a 5-atom Rh cluster on Ru(0001), with a quarter layer of O in hcp hollows (2×2) (unreacted with the surface) was studied in r2SCAN+rVV10 (remark: this method missed its lab check; rests on an intact structure that is metastable against reacting with the surface; the program warned about an electronic state; the slab's magnetism may be an artefact), where its energy of the heaped or upright form less the flat-lying form equals 1.12 eV.
Within HSE06 ΔSCF on r2SCAN geometries, an O atom (neighbours Ga at 2.05 Å (which has 6 O), Zn at 2.05 Å (5 O), Ga at 2.09 Å (4 O), In at 2.15 Å (5 O); 2.85 Å from the defect) at an O vacancy (charge 0; the missing O was bonded to 2 Ga and 1 Zn; nearest metals Ga at 1.6 Å, Zn at 1.6 Å, Ga at 1.7 Å, Zn at 3.1 Å and In at 3.3 Å) in InGaZnO4 (amorphous) (remark: not checked against measurements; a learned potential made the glass) is found to have a core-level O 1s binding-energy shift (relative to its element's mean in the defect-free film) of -0.21 eV.
Within harmonic transition-state theory on r2SCAN+rVV10//rev-vdW-DF2, AlFI3* → AlFI2* + I* on Al/Rh-terminated RhAl(110) (remark: the same calculation in rev-vdW-DF2 missed its lab check on barriers; an adsorbate has partly split; the barrier may be too low, as DFT didn't follow the whole path) is found to have a log10 of the forward rate constant in s⁻¹ (200 °C) of 9.6, a log10 of the forward rate constant in s⁻¹ (300 °C) of 10.1 and a log10 of the forward rate constant in s⁻¹ (400 °C) of 10.5.
The reaction SiMe3Cl → SiC3H9* + Cl* (SiMe3Cl = chlorotrimethylsilane) on amorphous Al2O3 film surface with an areal OH density of 7.2/nm² (in-plane cell area 1.11 nm², pressure of the gas 10 Pa) was studied in transition-state theory on ωB97M-V//r2SCAN+rVV10 (remark: r2SCAN+rVV10 missed its lab check on sticking probabilities; one patch of a glass that a learned potential made; the product can fall back, so it assumes a further step that takes 1 s; the slab has a lower form; with estimated vibrations), where its log10 of the net rate per site in s⁻¹, ignoring competing reactions (150 °C) equals -4.4, its log10 of the net rate per site in s⁻¹, ignoring competing reactions (250 °C) equals -6.3, its log10 of the net rate per site in s⁻¹, ignoring competing reactions (350 °C) equals -7.6 and its log10 of the net rate per site in s⁻¹, ignoring competing reactions (450 °C) equals -8.6.
Within LAK, LaGeI (P-3m1) (r2SCAN structure) (remark: without dispersion, so weakly bound layers or chains may lie too far apart) is found to have a ballistic conductance per area (across the (0001) plane) of 0.0240 ×10¹⁵ S/m², a ballistic conductance per area (across the (10-10) plane) of 0.251 ×10¹⁵ S/m², a ballistic conductance per area (across the (11-20) plane) of 0.261 ×10¹⁵ S/m² and a ballistic conductance per area (across the (10-11) plane) of 0.239 ×10¹⁵ S/m².
Tetrakis(tert-butoxo)hafnium adsorbed on amorphous Ta2O5 film surface with an areal OH density of 4.7/nm² (1.27 nm² supercell) was studied in HSE06-D3(BJ)//r2SCAN+rVV10 (remark: not checked against measurements; crowded by its periodic images; one patch of a glass that a learned potential made; the slab has a lower form), where its molecular adsorption energy (negative if bound) equals -2.51 eV.
Within rev-vdW-DF2//r2SCAN+rVV10, the reaction O-H* + Hf(NEtMe)4 → O-Hf(NEtMe)3* + HNEtMe (Hf(NEtMe)4 = tetrakis(ethylmethylamido)hafnium) at a full inhibitor layer of (dimethylamino)trimethylsilane (bound by SiMe3(NMe2) + H* → SiC3H9* + C2H7N; 2.5 per nm²), less one molecule per cell, on amorphous HfO2 film surface with an areal OH density of 6.7/nm² (1.19 nm² supercell) (remark: not checked against measurements; one patch of a glass that a learned potential made) is found to have a reaction energy (from the separated reactants to the adsorbed products) of -1.08 eV and a reaction energy (from the separated reactants to the separated products) of -1.52 eV.
Within HSE06 on r2SCAN geometries, an O atom (bonded to 1 In and 2 Ga; 3.16 Å from the defect) at interstitial H (charge +1; as a hydroxyl; nearest metals In at 2.4 Å, In at 2.6 Å, In at 2.7 Å, In at 2.7 Å and Ga at 2.9 Å) in amorphous In-Ga mixed oxide with a molar In-to-Ga ratio of 2:1 (remark: such values missed their lab check; a learned potential made the glass) is found to have a quadrupole coupling C_Q of ¹⁷O of 4.83 MHz.
the reaction Co(acac)2* → Co(acac)* + acac* on Al/Co-terminated CoAl(110) precovered with 5.0 CH3 per nm² (1.6 nm² cell, acac: acetylacetonate) was studied in RPBE//rev-vdW-DF2 (remark: may include the slab's own magnetism; the layer rearranges into a higher form than its reference, and a lower one may exist; getting through the layer probably has a higher barrier; only an estimate, as no saddle converged; the reactant is unbound in this method, so this means little), where its activation barrier from the adsorbed reactant equals 1.33 eV.
Within PBE0-D4//rev-vdW-DF2, the sublimation La2(C4H14NSi2)6(s) → La2(C4H14NSi2)6(g) (C4H14NSi2 has SMILES C[SiH](C)[N-][SiH](C)C) (molecular crystal, SG P-1, 2 f.u./primitive cell) (remark: the same calculation in rev-vdW-DF2 missed its lab check on differences between like compounds) is found to have a static sublimation energy (no vibrations) of 172.6 kJ/mol, a sublimation enthalpy at 298 K of 170.5 kJ/mol and a D4 dispersion part of the static sublimation energy of 213.9 kJ/mol.
Within DFT-r2SCAN, O at an interstitial site in amorphous In-Ga oxide (In:Ga = 1:5 at. ratio) (site geometry at q = 0: peroxide, O(1)–Ga 1.97, 2.01 Å, O(2)–Ga 1.95 Å, O(2)–In 2.23 Å) (remark: a learned potential made the glass; not checked against measurements, and a related check on crystals missed; the RPA puts such levels lower in energy; one site in one model) is found to have a transition level below conduction band (0/-2) of 0.89 eV.
gaseous Ta(NtBu)H2 (name: (tert-butylimido)dihydridotantalum) was studied in ωB97M-V//ωB97X-D3(BJ), where its Ta 5d share of the orbital emptied by vertical ionization equals 73 %, its Ta 6s share of the orbital emptied by vertical ionization equals 21 %, its share of the orbital emptied by vertical ionization that lies outside the free atoms' occupied shells equals 5 % and its root-mean-square radius of the orbital emptied by vertical ionization equals 1.4 Å.